compound  space group  case  theory  remark  result
Sc- and F-doped o-ZrO2 (Pca2₁), Sc on 6.25% of cation sites and F on 3.12% of anion sites  -  zero stress, one Zr30Sc2O62F2 special quasirandom structure (SQS)  r2SCAN+rVV10  -  effective coordination number around F 2.9; average first-shell bond length of F 2.219 Å
P42/nmc-phase HfO2 with 6.25% O-site vacancies left uncompensated  -  no external stress, supercell composition Hf32O60  DFT (PBEsol)  not checked against measurements; the tetragonal cell is distorted, and is tetragonal only on average; the gap is narrow, which makes responses unsure  average high-frequency dielectric constant ε∞ 6.67
aqueous-phase scission of the gallium–arsenic bond in Ga(OH)2(H2O)-AsH2 (a molecular model for GaAs) by H3PO4  -  6 extra explicit H2O, [etchant] = 1 M, incoming ligand coordinates to the metal first  ωB97M-V/C-PCM//B3LYP-D4  this method missed its lab check; a structure keeps a stray imaginary mode; includes the metal's uptake of water; the metal may hold too few waters  Gibbs energy ΔG of the post-reactive complex relative to the reactants at infinite separation (25 °C) -30.6 kJ/mol
the reactant complex of the gas-phase ligand exchange SiHCl3 + Al(C2H5)3 → SiHCl2CH2CH3 + Al(C2H5)2Cl  -  singlet  ωB97M-V//ωB97X-D3(BJ)  not checked against measurements  enthalpy at 298 K with respect to the infinitely separated reactants -24.5 kJ/mol
Cl_O defect in a-In-Ga-Zn-O with a cation ratio of In:Ga:Zn = 2:2:1  -  EF = CBM, chemical-potential references ½Cl2, ½O2  HSE06 (relaxed in HSE06)  a learned potential made the glass; not checked against measurements  site-to-site standard deviation of the formation energy in charge state +1 0.75 eV
MoPt2  Immm  (110)-oriented single crystal, current in the (110) plane at 90° to [1-11], completely diffuse boundary scattering at the surfaces  PBEsol + a Boltzmann size-effect model  not checked against measurements; its bulk resistivity comes from a calculation that missed its lab check; the lattice has imaginary phonons at 295 K in one or more functionals  ρ(295 K) of a square wire, w = h = 5 nm 38.5 μΩ cm; ρ(295 K) of a square wire, w = h = 10 nm 27.8 μΩ cm; ρ(295 K) of a square wire, w = h = 20 nm 22.4 μΩ cm
cubic yttrium oxide  -  defect pair of Y-site Si and an O self-interstitial, charge +1, on the Y site with 6 O at 2.25 to 2.33 Å, atom: Y with 7 O at 2.23 to 2.62 Å, 2.6 Å from the defect  HSE06 ΔSCF on r2SCAN geometries  such values missed their lab check, which had only other elements  Y 3d BE shift referenced to the same crystallographic site in the pristine host 0.40 eV; ΔEB(Y 3d) relative to the perfect-crystal Y site average 0.37 eV
RbAu3Ga2  Pnma  r²SCAN geometry, b < c < a setting  r2SCAN + spin-orbit coupling  -  ρλ along the a axis at constant λ 36.8 ×10⁻¹⁶ Ω m²; product of bulk resistivity and electron mean free path for current along b, with constant mean free path 20.1 ×10⁻¹⁶ Ω m²; ρλ along the c axis at constant λ 66.7 ×10⁻¹⁶ Ω m²; ρ0λ from the directionally averaged conductivity in the constant-mean-free-path approximation 32.6 ×10⁻¹⁶ Ω m²
gas-phase dissociation Si(vinyl)Cl2 → SiCl2 + C2H3  -  -  B2GP-PLYP-D3(BJ)//ωB97X-D3(BJ)  not checked against measurements  D_0 2.43 eV
polar orthorhombic (Pca21) ZrO2 with V on 12.5% of the cation sites and compensating vacancies on 3.12% of the cation sites  -  stress-free, one quasi-random Zr27V4O64 cell, uniform polarization reversal with oxygen crossing the cation planes, through Pbcm  HSE06 on r2SCAN+rVV10 geometries  -  calculated energy gap (at the transition state) 3.01 eV
gas-phase dissociative electron attachment e⁻ + SiMe(OH)2 → SiMe(OH)⁻ + OH  -  -  CCSD(T)//ωB97X-D3(BJ)  not checked against measurements  minimum energy thermochemically required for the reaction at 0 K 3.86 eV
oxygen vacancy with 2 incorporated hydrogen atoms near the interface of amorphous Al2O3 on amorphous InGaZn4O7  -  within non-crystalline InGaZn4O7, 0.2 Å from interface no. 2  r2SCAN meta-GGA  one site in one model; one charge is only metastable; includes a wider rearrangement of the stack; the same calculation in HSE06 missed its lab check  thermodynamic charge-state transition energy (+2/+1) measured from the valence band top of amorphous InGaZn4O7 3.15 eV; thermodynamic charge-state transition energy (+2/0) measured from the valence band top of amorphous InGaZn4O7 2.22 eV